Calculated properties

Calculations on Zr2AlN [R-3m] with PBEsol yield a density of 5.760 g/cm³, a mean distance to the nearest neighbour of 2.431 Å, a lattice constant a of 3.211 Å, a lattice constant c of 21.64 Å and a mean distance from the Zr site to its 3 nearest neighbours of 2.246 Å.
Calculations on hexagonal Fe3GaPb2 [P6/mmm] with BEEF-vdW yield a density of states within about 0.4 eV of the Fermi level of 0.622 states/eV per atom and a largest spin moment on one atom of 2.260 μB.
With HSE06, we obtain for monoclinic Be2CdSe2Te4Zn3 [C2] (-2% uniaxial strain along [100]) a calculated smallest direct gap of 2.120 eV, an energy relative to the unstrained cell of 1.606 meV/atom and a uniaxial stress, positive in tension of -0.982 GPa.
Calculations on GaAl4N5 [Immm] with PBEsol yield a mean electron mass of 0.52 m_e.
With HISS, we obtain for tetragonal AgO4SbZn [I-4] a volume of 16.9 Å³/atom.
Calculations on monoclinic Hf2O8SiSn [C2/m] with PBEsol yield a lowest optical phonon at the zone centre (negative if imaginary) of 62.85 cm⁻¹, a mean electronic relative permittivity of 4.552 and a long-wavelength refractive index (mean over directions) of 2.134.
Calculations on rhombohedral ILi2O6Y [R-3] (at 8 GPa) with r2SCAN yield a lattice constant a of 5.028 Å, a lattice constant c of 14.89 Å, a density of 4.977 g/cm³ and a mean distance to the nearest neighbour of 1.903 Å.
With PBEsol, we obtain for monoclinic Ag5Sn [P2/m] a density of states within about 0.4 eV of the Fermi level of 0.291 states/eV per atom.
With r2SCAN, we obtain for Fr2Ag5AuS4 [C2/m] (remark: doubtful: the cell and its end members may not have kept one structure) an energy of mixing from FrAg3S2 and FrAu3S2 in the P-3m1 structure of -5.594 meV/atom.
Calculations on monoclinic AsIn3S3 [Cm] (+3% uniaxial strain along [001]) with r2SCAN yield a volume of 28.6 Å³/atom.
With r2SCAN, we obtain for monoclinic BiLa3O3 [C2/m] a volume of 22.5 Å³/atom.
Calculations on NaHgBiS4 [I-4] with PET-MAD-S 1.6+D3(BJ) (machine-learned potential) yield a volume of 29.4 Å³/atom.
With PBEsol, we obtain for rhombohedral CdF6Ru [R-3] a transverse speed of sound in a polycrystal of 1.677 km/s and an elastic Debye temperature of 228.7 K.
With SevenNet-l3i5 (machine-learned potential), we obtain for orthorhombic AsIn5NP3 [Imm2] (-3% uniaxial strain along [100], other dimensions held) an energy relative to the unstrained cell of 7.636 meV/atom and a uniaxial stress, positive in tension of -3.313 GPa.
With r2SCAN, we obtain for trigonal HgSe3TeZn3 [P3m1] (remark: doubtful) a lattice thermal conductivity along the c axis at 300 K of 1.250 W/(m K).
Calculations on Sn2GeSi [R3m] with r2SCAN yield a volume of 27.9 Å³/atom.
With PBEsol, we obtain for triclinic AuIn2LuO6 [P-1] a volume of 12.6 Å³/atom.
Calculations on trigonal Mn6N [P-31m] (+0.8% biaxial strain in the (0001) plane) with r2SCAN yield a calculated band gap of 0.00 eV.
Calculations on rhombohedral AlO6Sc2Y [R3] with MACE-MPA-0 (machine-learned potential) yield a transverse speed of sound in a polycrystal of 4.258 km/s and an elastic Debye temperature of 603.5 K.
Calculations on monoclinic CsNa2S3SbSe [Cm] with PBEsol yield a volume of 30.0 Å³/atom.
Calculations on rhombohedral Cl6HfRb2 [R-3] with SG4 yield an energy of formation of -1.95 eV/atom.
With HSE06+BSE, we obtain for monoclinic BeMg2S3 [Cc] a refractive index at 589 nm with excitons of 2.276.
With r²SCAN+D3(BJ), we obtain for rhombohedral As4Se3 [R-3m] (+0.75% uniaxial strain along [1-100]) a lowest optical phonon at the zone centre (negative if imaginary) of 23.56 cm⁻¹.
With PET-MAD-S 1.6 (machine-learned potential), we obtain for hexagonal MoN2 [P-6m2] a mean lattice thermal conductivity at 300 K of 195.5 W/(m K), a lattice thermal conductivity across the c axis at 300 K of 191.1 W/(m K), a lattice thermal conductivity along the c axis at 300 K of 204.3 W/(m K) and a mean lattice thermal conductivity at 300 K with a single isotope of each element of 265.3 W/(m K).